Computed values

1. dolomite-type CaB2SnO6, -1.5% isotropic strain within the (10-10) plane: PBE (remark: doubtful) hole mass (harmonic mean over directions) 2.442 m_e
2. TaLi7O6 [R3, No. 146], -0.75% uniaxial strain parallel to [1-100]: PBEsol hole mass (harmonic mean over directions) 1.143 m_e, energy relative to the unstrained cell 0.280 meV/atom, uniaxial stress, positive in tension -0.970 GPa
3. Mg3CdO4 [Pm-3m]: r²SCAN (remark: doubtful) hole mass (harmonic mean over directions) 0.618 m_e
4. GeSi2N4 [R3m, No. 160]: r²SCAN+rVV10 hole mass (harmonic mean over directions) 0.849 m_e
5. ZrTi3O8 [P2]: r²SCAN hole mass (harmonic mean over directions) 2.171 m_e
6. AlIn3Sc3N7 [Cm, No. 8], biaxially strained by +3% in the (001) plane, cell otherwise fixed: PBE (remark: doubtful) hole mass (harmonic mean over directions) 0.825 m_e
7. Mo4S5Se3 [P3m1], +2.4% biaxial strain in the (0001) plane: PBE+D3(BJ) (remark: doubtful: the gap is so narrow that the bands may be inverted) hole mass (harmonic mean over directions) 0.753 m_e
8. In2GeSiO7 [Cm], +3% biaxial strain in the (001) plane: r²SCAN (remark: doubtful) hole mass (harmonic mean over directions) 7.020 m_e
9. GeSi5 [Pmma], -2.4% uniaxial strain along [010]: PBEsol (remark: doubtful: the gap is so narrow that the bands may be inverted) hole mass (harmonic mean over directions) 0.198 m_e
10. PbCdTe2 [P3m1]: GLLB-SC (remark: doubtful) hole mass (harmonic mean over directions) 0.519 m_e
11. HgCd5Te6 [P3m1, No. 156]: r²SCAN hole mass (harmonic mean over directions) 0.175 m_e
12. GeSiO4 [F-43m]: LDA (remark: doubtful) hole mass (harmonic mean over directions) 1.538 m_e
13. CdPO3 [R3, No. 146], +1.2% uniaxial strain parallel to [0001]: LDA (remark: doubtful) hole mass (harmonic mean over directions) 5.023 m_e
14. SnTiCd2O6 [R3, No. 146], biaxially strained by +2% in the (0001) plane, cell otherwise fixed: PBEsol (remark: doubtful) hole mass (harmonic mean over directions) 1.404 m_e
15. Sc2CH2 [I-4m2, No. 119]: rSCAN hole mass (harmonic mean over directions) 0.556 m_e
16. Cd2TeSe [Cm]: PBEsol hole mass (harmonic mean over directions) 0.123 m_e
17. strontium titanate (SrTiO3) [Imma, No. 74], -2.4% isotropic strain within the (001) plane: LDA hole mass (harmonic mean over directions) 1.380 m_e, energy relative to the unstrained cell 16.49 meV/atom, mean in-plane stress, positive in tension -9.848 GPa
18. tetragonal perovskite barium titanate: LAK (remark: doubtful) hole mass (harmonic mean over directions) 1.248 m_e
19. LaMg4NaSb4 [P2/m, No. 10], keeping the NaMg4LaBi4 lattice: PBEsol hole mass (harmonic mean over directions) 0.234 m_e
20. M'-type lutetium tantalate, +1.5% [010] uniaxial strain, lateral dimensions fixed: PBEsol hole mass (harmonic mean over directions) 1.747 m_e, energy relative to the unstrained cell 0.909 meV/atom, uniaxial stress, positive in tension 2.032 GPa
21. ordered In0.5Al0.5Sb [P-4m2, No. 115], +2% isotropic strain within the (110) plane: PBE (remark: doubtful: the gap is so narrow that the bands may be inverted) hole mass (harmonic mean over directions) 0.053 m_e
22. MgSc2O4 [I4/mmm]: PBE hole mass (harmonic mean over directions) 1.062 m_e
23. potassium iodide (KI) [Fm-3m, No. 225], at 3 GPa: PBEsol hole mass (harmonic mean over directions) 0.772 m_e
24. ordered W0.75Mo0.25S0.25Se1.75 [P3m1, No. 156]: r²SCAN+rVV10 hole mass (harmonic mean over directions) 0.950 m_e